First-principles data

monoclinic hafnium oxide, Hf-site Si next to H at an interstitial site, charge 0, spin 1/2, about C1 symmetry, nucleus: Hf with 7 O at 2.04 to 2.24 Å, 3.37 Å from the atom with the most spin
functional: r²SCAN on HSE06 geometries
remark: this charge is never the stable one; the isotropic part lacks core polarization
isotropic hyperfine coupling constant of ¹⁷⁷Hf: 11.6 MHz
b(¹⁷⁷Hf) in A∥ = a + 2b: 0.83 MHz